DFT results

4H-SiC(0001)/Al2O3 interface structure, Al atom (bonded to 1 H at 1.52 Å and 3 O at 1.74 to 1.80 Å; bonded to the added H; 2.4 Å into the amorphous Al2O3 from the interface at the Si face (0001) of 4H-SiC) at interstitial H (charge -1; 2.9 Å into the amorphous Al2O3 from the interface at the Si face (0001) of 4H-SiC) in a stack; PBEsol ΔSCF on HSE06 geometries (remark: atoms' shifts narrowly missed their lab check; one small model of the interface; includes a wider rearrangement of the stack; the frozen core made Al's shifts 12% off in test molecules); Al 2p CLS vs. the same atom with the defect absent -1.45 eV; initial-state term of ΔE_B(Al 2p) relative to the same atom in the defect-free model -1.38 eV; final-state (screening) contribution to the Al 2p binding energy shift relative to the same atom in the defect-free structure -0.07 eV
amorphous SiO2 slab bearing 4.1 OH per square nanometer of surface, band of the N-C stretch of CH3 bonded to N (mixed with the C-C stretch of CH3 bonded to C; the lower in wavenumber of 2 such; one mode per cell) at the reacting site before the step (O)2Hf(NEtMe)2* + H2O → (O)2Hf(NEtMe)(OH)* + HNEtMe (earlier: Hf(NEtMe)4 binds at O-H and loses NEtMe as HNEtMe, then the grafted group loses NEtMe as HNEtMe to another O-H), 1.5 nm² cell; rev-vdW-DF2 (remark: not checked against measurements; one small patch, and a learned potential made the glass); IR intensity per cell with the field normal to the surface 6.6 km/mol
amorphous ternary oxide containing gallium and zinc in a mole ratio of 2 to 1, O atom (bonded to 2 Ga and 1 Zn; 2.92 Å from the defect) at an O vacancy with one H 3.5 Å away (charge -1; as H on metal; the missing O was bonded to 2 Ga and 1 Zn; the metals nearest to the vacant site are Ga at 1.3 Å, Ga at 1.8 Å, Zn at 2.1 Å, Ga at 3.2 Å and Ga at 3.5 Å); r²SCAN (remark: not checked against measurements; a learned potential made the glass; metals trap two of the electrons; without the cell's charged background, about 0.2 eV higher per unit of positive charge; with the core hole its sign may differ); initial-state O 1s core-level binding energy shift relative to the O average in the defect-free film -0.34 eV; ΔE_B(O 1s, initial state) with respect to the same site in the defect-free cell -0.02 eV
the reaction Ti(CH3)2Cp2* + H* → Ti(CH3)2(Cp)* + CpH* on Si/Ti-terminated Ti5Si3(0001); harmonic transition-state theory on r2SCAN+rVV10//rev-vdW-DF2 (remark: the same calculation in rev-vdW-DF2 missed its lab check on barriers; run without spin, with rev-vdW-DF2's change with spin added; the program warned about an electronic state; a much lower path may exist; only an estimate, as no saddle converged); log10 of the forward rate constant in site⁻¹ s⁻¹ at 200 °C and unit coverages -8.8; log10 of the forward rate constant in site⁻¹ s⁻¹ at 300 °C and unit coverages -5.1; log10 of the forward rate constant in site⁻¹ s⁻¹ at 400 °C and unit coverages -2.4; log10 of the reverse reaction rate per site in s⁻¹ at unit coverages and 300 °C -14.2
Bi3SbTe6 [R-3m, no. 166], Cr interstitial, an ordered alloy; DD-RSH-CAM (remark: a lower state may be missing; this method missed its lab check on levels); no-phonon line energy for hole trapping by the defect in charge state +1 0.36 eV; Franck–Condon shift for hole capture at charge +1 0.12 eV; free-to-bound emission peak (radiative hole capture, initial q = +1) 0.23 eV; PL FWHM (300 K, hole capture, initial charge +1) 0.19 eV
Zr-doped 2H-MoSe2 (P63/mmc) with 4.17% of Mo sites substituted (6.7×10²⁰ cm⁻³), bulk layered crystal, periodic array of neutral dopants, at the undoped r2SCAN+rVV10 lattice, no spin-orbit coupling; LAK on r2SCAN+rVV10 geometries (remark: not checked against measurements); Fermi level penetration into the valence band (rigid bands of the pure host, same hole density) 0.402 eV; density of states at E_F with the host bands unperturbed and E_F shifted to give the same hole concentration 8.9e+21 per eV per cm³
amorphous ternary oxide containing indium and gallium in a mole ratio of 2 to 1, O atom (bonded to 2 In and 1 Ga; 3.90 Å from the defect) at an O vacancy (charge +2; the missing O was bonded to 4 In; nearest metals In at 2.2 Å, In at 2.4 Å, In at 2.6 Å, In at 2.7 Å and In at 3.5 Å); HSE06 on r2SCAN geometries (remark: such values missed their lab check; a learned potential made the glass; the sign means little, as η is near 1); ¹⁷O quadrupole coupling C_Q (eQV_zz/h) 4.28 MHz
orthorhombic Hf0.5Zr0.5O2(100) on amorphous Al2O3, Zr atom (bonded to 6 O at 2.06 to 2.22 Å; 2.2 Å from the defect's centre; 1.4 Å into the orthorhombic Hf0.5Zr0.5O2 from the interface) at an O vacancy (charge 0; at the interface) in a stack; r2SCAN ΔSCF on HSE06 geometries (remark: atoms' shifts narrowly missed their lab check; one small model of the interface; the alloy is an ordered stand-in); Zr 3d CLS vs. the same atom with the defect absent -1.09 eV
HfZrO4 [Pc], Sc on Hf's site next to W on Hf's site, polar orthorhombic phase, Hf and Zr in alternate (001) planes, charge 0, spin 1/2, about C1 symmetry, nucleus: O with 1 W at 1.96 Å, 2 Zr at 2.13 to 2.23 Å and 1 Sc at 2.49 Å, 1.96 Å from the atom with the most spin; PBEsol on HSE06 geometries; isotropic part of the ¹⁷O hyperfine tensor 2.29 MHz; ¹⁷O anisotropic hfi parameter (A∥ − a)/2 -3.91 MHz; electric quadrupole interaction constant eQV_zz/h of O-17 -2.21 MHz; integrated spin magnetization in the atom's Voronoi volume 0.027 electrons
N interstitial defect near the interface between SiO2 and the underlying Si3N4, 1.3 Å into the amorphous Si3N4 from interface 1, bonded to 1 N + 1 Si at charge +1, bonded to 1 N + 2 Si at charge -1; TASK (remark: one site in one model; shallow levels aren't counted); most stable defect charge state with the Fermi energy at the amorphous Si3N4 valence-band edge 1 e; stable charge state at the CBM of amorphous Si3N4 -1 e
step AlH2* + CuI* → AlH2I* + Cu* on θ-CuAl2(101) terminated by Al/Cu; harmonic transition-state theory on r2SCAN+rVV10//rev-vdW-DF2 (remark: the same calculation in rev-vdW-DF2 missed its lab check on barriers); log10 of the forward rate constant in site⁻¹ s⁻¹ at 200 °C and unit coverages 7.7; log10 of the forward rate constant in site⁻¹ s⁻¹ at 300 °C and unit coverages 8.4; log10 of the forward rate constant in site⁻¹ s⁻¹ at 400 °C and unit coverages 9.0; log10 of the reverse reaction rate per site in s⁻¹ at unit coverages and 300 °C 10.4
an O vacancy with added H near the interface of Hf0.5Zr0.5O2/SiO2 on Si(001), 0.1 Å into the amorphous Hf0.5Zr0.5O2 from interface 2, the first interface of SiO2 with Hf0.5Zr0.5O2; HISS (remark: one site in one model; shallow levels aren't counted; the passivant doesn't stay bonded at the defect; includes a wider rearrangement of the stack; its depth differs with its charge); charge state of lowest formation energy with E_F at the silicon valence band edge 3 e; thermodynamically stable charge state for E_F at the Si CBM 1 e
Cu2O [Pn-3m], Zn on Cu's site next to interstitial H, in its lowest form at each charge; DD-r2SCAN (remark: the supercell may bias an open shell's anisotropy; not checked against measurements); minimum dE_f/dε over defect orientations for biaxial tensile strain in the (001) plane, q = -1, E_F at the VBM -31 meV/%; largest (most positive) strain derivative of the formation energy among defect orientations, (001) biaxial tension, charge state -1, Fermi level at the valence band maximum 33 meV/%; strain sensitivity of the defect formation energy under [110] uniaxial tensile stress, signed minimum over orientations (q = -1, Fermi level at VBM) -27 meV/%; upper limit over orientations of the formation energy vs. tensile strain slope, uniaxial stress along [110], charge -1, Fermi energy at the valence band edge 33 meV/%
amorphous In-Zn oxide (In:Zn = 2:1), O atom (bonded to 3 In and 1 Zn at 2.09 to 2.20 Å), defect-free, quenched sample 6; r²SCAN (remark: such values missed their lab check; a learned potential made the glass); ¹⁷O quadrupole coupling C_Q (eQV_zz/h) 3.10 MHz; quadrupole asymmetry parameter η 0.77
the reaction CH3OH* → CH3O* + H* on Ru(0001) precovered with 11.8 O per nm², 1.02 nm² cell; harmonic transition-state theory on rev-vdW-DF2 (remark: this method missed its lab check on clean surfaces' barriers); log10(k_f/s⁻¹) at 200 °C 1.4; log10(k_f/s⁻¹) at 300 °C 3.4; log10(k_f/s⁻¹) at 400 °C 4.8; log10 of the reverse reaction rate per site in s⁻¹ at unit coverages and 300 °C 6.1; log10 of the unblocked reaction probability per gas-surface encounter at 300 °C (no blocking by the layer) -7.3
amorphous ternary oxide containing indium and gallium in a mole ratio of 3 to 1, In atom (neighbours O at 2.02, 2.28, 2.31, 2.35 and 2.55 Å; H at 1.72 Å; nearest metal In at 3.27 Å; 1.72 Å from the defect) at an O vacancy holding one H (charge -1; as H on metal; the missing O was bonded to 3 In and 1 Ga; nearest metals Ga at 1.7 Å, In at 1.9 Å, In at 2.4 Å, In at 2.5 Å and In at 3.6 Å); LAK on r2SCAN geometries (remark: such values missed their lab check, which had only other elements; a learned potential made the glass; it may ionize in a larger cell; metals trap two of the electrons, and in HSE06 such forms are almost never as stable as charge +1); ¹¹⁵In NQCC (C_Q) -593 MHz; quadrupole asymmetry parameter η 0.25